DFT results

Formula, System, Functional, Remark, Result
β-Si3N4(0001) with 6.0 OH and 6.0 NH per nm², "reaction O-H* + RuCpEt(CO)2 → O-RuEt(CO)2* + CpH (RuCpEt(CO)2 = dicarbonyl(cyclopentadienyl)(ethyl)ruthenium), 1.50 nm² cell", rev-vdW-DF2//r2SCAN+rVV10, not checked against measurements; the slab has a lower form, "reaction energy before product desorption, relative to the separated reactants 0.42 eV; reaction energy between isolated reactants and isolated products 1.27 eV; gaseous product desorption energy 0.85 eV"
reaction Ru(cod)* → Ru* + cod* on Ru(0001), "cod: 1,5-cyclooctadiene", optB88-vdW//rev-vdW-DF2, this method puts whole depositions too far uphill, reaction energy with each species adsorbed separately 0.10 eV
H-terminated 4H-SiC(0001) (one H per surface Si atom), "reaction Si-H* + MoOCl4 → Si-(MoOCl4·H)*, surface cell area 0.98 nm²", rev-vdW-DF2//r2SCAN+rVV10, not checked against measurements; on the hexagonally stacked one of this polytype's two terraces, "reaction energy before product desorption, relative to the separated reactants -0.27 eV"
"cleavage of nitrogen from surface-bound CH3C(CH2)(CH3)N, with CH3C(CH2)CH3 and N both staying adsorbed, on tetragonal WSi2(112) terminated by silicon", -, optB88-vdW//rev-vdW-DF2, not checked against measurements, reaction energy with each species adsorbed separately 0.07 eV